First-principles data

formula  system  theory  O–Si distance in the transition state, breaking bond [Å]  magnitude of the imaginary vibrational wavenumber at the saddle point, slab kept rigid [cm-1]  Q_ads^TS (Bader, net) [e]  zero-point vibrational energy correction to the forward reaction barrier [eV]
step SiHOCH(CH3)2* → CH3CH(CH3)O* + SiH* on the (131) surface of C54-TiSi2 (a < b < c) with Si/Ti termination  -  rev-vdW-DF2  2.17  186  -0.52  -0.02
the reaction SiHOC(CF3)(CHC(CF3)(O))* → hfac* + SiH* on Rh(100)  hfac: hexafluoroacetylacetonate  rev-vdW-DF2  1.80  72  -0.26  -0.01